Simulation summary

According to HSE06 + spin-orbit coupling, Hg0.4375Zn0.5625S/ZnSe on GaAs(001) has a conduction-band offset (second layer minus the first layer) of 0.898 eV, a valence-band offset (first layer minus the second layer) of -0.294 eV, a theoretical energy gap of the first layer of 1.714 eV and a theoretical energy gap of the second layer of 2.318 eV.

According to r²SCAN, a PdSi/Si (111) Schottky junction, with segregated F has an interface energy of -0.62 J/m2.

At the r²SCAN+rVV10 with HSE06 band edges level, a tetragonal MgAs$_{4}$ (100)/tetragonal SnO (001) junction shows a valence-band offset (film minus the substrate) of -0.31 eV and a conduction-band offset (film minus the substrate) of 0.85 eV.

At the r²SCAN+rVV10 level, I-42d CdSnAs2(110) on F-43m GaSb(110) shows a reversible work per unit area to separate the interface into two free surfaces of 1.36 J/m2, a shortest cross-interface distance d$_{min}$ of 2.43 Å and an interface dipole energy of 0.08 eV.

According to r²SCAN+rVV10 with HSE06 band edges, a zinc-blende ZnTe (100)/cubic GaSb (100) junction, coincidence cell 2 (remark: this method missed its lab check) has a conduction-band offset (film minus the substrate) of 0.91 eV. When the interface of GaSb with ZnTe is measured, the conduction band offset is 1.25 eV (in size, crystalline ZnTe on GaSb(110), photoemission).

At the r²SCAN+rVV10 with HSE06 band edges level, R-3m Ba3As2O8(0001) on P4/nmm BaHfN2(001) shows a valence-band offset (film minus the substrate) of -3.73 eV and a conduction-band offset (film minus the substrate) of 0.40 eV.

At the r²SCAN+rVV10 level, cubic ZnS (110) on β-Ba$_{2}$TiO$_{4}$ (10$\bar{1}$) shows a work per unit area to separate the interface into two free surfaces of 0.83 J/m2, a shortest film–substrate distance of 1.93 Å and an interface dipole potential of 1.55 eV.

At the r²SCAN+rVV10 level, cubic Co$_{2}$MnSi (111) on InSe (0001) [P6$_{3}$/mmc] (remark: this method failed a lab check: work of separation) shows a work per unit area to separate the interface into two free surfaces of 1.87 J/m2.

At the r²SCAN+rVV10 with HSE06 band edges level, β-Ta$_{2}$N (11$\bar{2}$$\bar{1}$) on half-Heusler LiAlSi (110) (remark: this method failed a lab check: a barrier's change between two metals on one substrate) shows an n-type Schottky barrier height of 0.25 eV and a p-type Schottky barrier height of 0.22 eV.

At the r²SCAN+rVV10 level, a Pd (111)/PbO (001) stack (remark: this method failed a lab check: a work of adhesion's change between two substrates) shows a reversible work per unit area to separate the interface into two free surfaces of 1.32 J/m2, a W$_{adh}$ (upper limit 2 × metal surface energy) of 1.32 J/m2 and a wetting angle of 107 degrees.

According to r²SCAN+rVV10 with HSE06 band edges, P-31m CaSb2O6(11-20) on Pnma TcP3(100) has a valence-band offset (film minus the substrate) of -3.38 eV and a conduction-band offset (film minus the substrate) of 0.47 eV.

According to r²SCAN+rVV10, R-3m KLaTe2(0001) on R3m InSe(0001) has a work per unit area to separate the interface into two free surfaces of 0.20 J/m2, a shortest film–substrate distance of 3.18 Å and an interface dipole potential of -1.60 eV.

According to HSE06 + spin-orbit coupling, an Al$_{x}$Ga$_{1-x}$Sb (x = 0.125)/Al$_{x}$Ga$_{1-x}$Sb (x = 0.6875) heterostructure (substrate: GaSb(001)) has a conduction-band offset (second layer minus the first layer) of 0.373 eV, a valence-band offset (first layer minus the second layer) of 0.246 eV, a theoretical energy gap of the first layer of 0.716 eV and a theoretical energy gap of the second layer of 1.335 eV.

At the r²SCAN+rVV10 level, I-42d CdSnP2(110) on P-4m2 InGaAs2(112) [zincblende (110)], fit 2 shows a reversible work per unit area to separate the interface into two free surfaces of 1.55 J/m2, a shortest cross-interface distance d$_{min}$ of 2.35 Å and an interface dipole energy of 0.11 eV.

At the r²SCAN+rVV10 level, tetragonal AgAlS$_{2}$ (101) on tetragonal ZnP$_{2}$ (001) shows a work per unit area to separate the interface into two free surfaces of 0.92 J/m2, a shortest film–substrate distance of 2.30 Å and an interface dipole potential of 0.70 eV.

At the r²SCAN level, a Hf$_{4}$CuSi$_{4}$/β-Ga$_{2}$O$_{3}$ (001) Schottky junction shows an interface energy of -1.53 J/m2.